Calculated properties

formula & space group & case & theory & work function φ [eV] \\
\hline
Au$_{2}$Al(001) slab & Pnma & 4.4 Å film & GGA-PBEsol & 4.89 \\
BaCu$_{2}$In(11$\bar{2}$0) slab & R$\bar{3}$m & 6.7 Å film & GGA-PBEsol & 3.32 \\